Relaxed structures from a DFT study of Be on C's site next to Si on C's site in C (Fd-3m)

They can include metastable forms, forms that only their symmetry keeps from distorting, and reference structures, such as a clean host or a free molecule. Many lattices were held, and may come from another functional. Learned potentials proposed many of the starting structures, and made any amorphous part.

A supercell with the defect (1 Be, 214 C and 1 Si atoms), relaxed in r2SCAN:
216
Lattice="0 0 10.6793 0 -10.6793 0 10.6793 0 0" pbc="T T T"
C 4.024 -6.693 0.301
C 0.441 -10.24 0.444
C 4.005 -10.234 0.438
C 7.566 -10.235 0.44
C 2.218 -8.46 0.437
C 5.792 -8.461 0.426
C 9.328 -8.47 0.44
C 0.402 -6.721 0.43
C 7.564 -6.674 0.438
C 5.79 -4.887 0.437
C 9.344 -4.898 0.447
C 4.052 -3.071 0.43
C 7.571 -3.11 0.444
C 2.228 -1.335 0.447
C 5.8 -1.318 0.44
C 9.346 -1.336 0.448
C 0.455 -3.125 0.468
Si 2.443 -5.112 0.662
C 10.217 -9.358 1.335
C 3.106 -9.346 1.326
C 6.674 -9.344 1.328
C 1.284 -7.597 1.336
C 4.902 -7.572 1.303
C 8.446 -7.566 1.331
C 6.676 -5.776 1.326
C 10.221 -5.787 1.337
C 4.927 -3.953 1.336
C 8.455 -4.001 1.335
C 3.118 -2.212 1.337
C 6.688 -2.207 1.334
C 10.232 -2.223 1.341
C 1.332 -0.445 1.335
C 4.897 -0.437 1.331
C 8.454 -0.444 1.335
C 1.296 -3.966 1.449
Be 3.569 -6.239 1.789
C 2.219 -10.234 2.224
C 5.783 -10.228 2.22
C 9.335 -10.238 2.224
C 0.416 -8.477 2.223
C 3.993 -8.459 2.212
C 7.558 -8.452 2.22
C 2.08 -6.692 2.242
C 5.789 -6.663 2.212
C 9.334 -6.676 2.225
C 7.564 -4.889 2.224
C 4.022 -4.75 2.242
C 5.807 -3.086 2.223
C 9.337 -3.11 2.232
C 0.44 -1.328 2.232
C 4.006 -1.324 2.226
C 7.568 -1.325 2.224
C 0.402 -4.88 2.27
C 2.21 -3.072 2.27
C 1.321 -9.35 3.114
C 4.89 -9.338 3.11
C 8.447 -9.343 3.113
C 3.084 -7.572 3.121
C 6.668 -7.56 3.11
C 10.218 -7.568 3.118
C 1.284 -5.786 3.147
C 4.902 -5.754 3.121
C 8.446 -5.782 3.116
C 3.116 -3.954 3.146
C 6.68 -3.991 3.114
C 10.206 -4 3.14
C 1.33 -2.196 3.14
C 4.898 -2.209 3.118
C 8.452 -2.218 3.118
C 3.112 -0.437 3.116
C 6.673 -0.437 3.113
C 10.227 -0.442 3.118
C 0.438 -10.235 4.008
C 4.001 -10.228 4.002
C 7.56 -10.23 4.003
C 2.207 -8.461 4.011
C 9.334 -8.455 4.005
C 5.778 -8.448 3.997
C 0.416 -6.674 4.026
C 3.993 -6.663 4.009
C 7.558 -6.67 4.002
C 2.218 -4.887 4.009
C 5.791 -4.876 4.01
C 9.327 -4.89 4.019
C 0.437 -3.107 4.017
C 4.004 -3.086 4.026
C 7.566 -3.107 4.008
C 2.22 -1.318 4.019
C 5.785 -1.324 4.005
C 9.342 -1.332 4.008
C 3.109 -9.344 4.894
C 6.67 -9.34 4.89
C 10.227 -9.345 4.894
C 1.321 -7.564 4.9
C 4.89 -7.56 4.888
C 8.446 -7.563 4.893
C 3.106 -5.776 4.896
C 6.674 -5.778 4.894
C 10.217 -5.785 4.908
C 1.33 -4 4.901
C 4.895 -3.991 4.9
C 8.449 -4.001 4.902
C 3.115 -2.207 4.908
C 6.675 -2.218 4.894
C 10.231 -2.221 4.903
C 1.331 -0.44 4.902
C 4.893 -0.437 4.893
C 8.452 -0.442 4.895
C 2.22 -10.235 5.785
C 5.783 -10.23 5.78
C 9.342 -10.235 5.785
C 0.438 -8.459 5.785
C 4 -8.452 5.777
C 7.56 -8.453 5.78
C 2.219 -6.674 5.783
C 5.782 -6.67 5.777
C 9.335 -6.675 5.787
C 0.441 -4.894 5.79
C 4.004 -4.889 5.783
C 7.565 -4.89 5.785
C 2.224 -3.11 5.79
C 5.789 -3.107 5.785
C 9.345 -3.113 5.791
C 0.443 -1.335 5.791
C 4.005 -1.325 5.787
C 7.565 -1.332 5.785
C 1.331 -9.352 6.669
C 4.893 -9.343 6.666
C 8.452 -9.345 6.671
C 3.112 -7.566 6.666
C 6.673 -7.563 6.666
C 10.227 -7.568 6.672
C 1.332 -5.785 6.674
C 4.897 -5.781 6.666
C 8.453 -5.785 6.673
C 3.116 -4.001 6.674
C 6.683 -4.001 6.669
C 10.236 -4.006 6.682
C 1.336 -2.227 6.682
C 4.898 -2.218 6.671
C 8.457 -2.224 6.677
C 3.115 -0.444 6.673
C 6.675 -0.442 6.671
C 10.233 -0.448 6.677
C 2.22 -8.469 7.547
C 5.8 -4.89 7.547
C 0.443 -10.242 7.564
C 4.005 -10.238 7.554
C 7.565 -10.235 7.561
C 5.785 -8.455 7.553
C 9.342 -8.459 7.561
C 0.44 -6.682 7.557
C 4.006 -6.676 7.553
C 7.568 -6.675 7.554
C 2.228 -4.898 7.564
C 9.346 -4.898 7.565
C 0.452 -3.122 7.576
C 4.013 -3.11 7.557
C 7.572 -3.113 7.564
C 2.228 -1.336 7.565
C 5.789 -1.332 7.561
C 9.348 -1.338 7.567
C 3.115 -9.358 8.437
C 6.675 -9.345 8.447
C 1.33 -7.59 8.426
C 4.898 -7.568 8.438
C 8.452 -7.568 8.447
C 3.118 -5.787 8.441
C 6.688 -5.785 8.437
C 4.921 -4 8.426
C 4.898 -0.442 8.447
C 10.231 -9.353 8.451
C 10.233 -5.791 8.452
C 1.348 -4.018 8.469
C 8.462 -4.006 8.456
C 3.121 -2.223 8.452
C 6.684 -2.221 8.451
C 10.241 -2.231 8.461
C 1.336 -0.453 8.456
C 8.457 -0.448 8.453
C 2.224 -10.24 9.339
C 5.789 -10.235 9.336
C 9.345 -10.242 9.342
C 0.437 -8.468 9.336
C 4.004 -8.476 9.315
C 7.566 -8.459 9.336
C 2.211 -6.721 9.301
C 5.807 -6.674 9.315
C 9.337 -6.682 9.339
C 4.051 -4.88 9.301
C 7.57 -4.894 9.339
C 5.798 -3.107 9.336
C 4.013 -1.328 9.339
C 7.572 -1.335 9.342
C 0.455 -4.918 9.354
C 2.248 -3.125 9.354
C 9.356 -3.121 9.351
C 0.452 -1.347 9.351
C 1.33 -9.351 10.229
C 8.449 -9.352 10.23
C 4.895 -9.35 10.22
C 3.117 -7.596 10.183
C 6.68 -7.564 10.22
C 10.206 -7.59 10.229
C 1.297 -5.9 10.197
C 4.927 -5.786 10.183
C 8.455 -5.785 10.231
C 3.23 -3.967 10.196
C 6.682 -3.999 10.229
C 10.249 -4.018 10.247
C 1.348 -2.24 10.247
C 4.921 -2.196 10.229
C 8.462 -2.227 10.235
C 10.236 -0.453 10.235
C 3.116 -0.445 10.231
C 6.683 -0.439 10.23
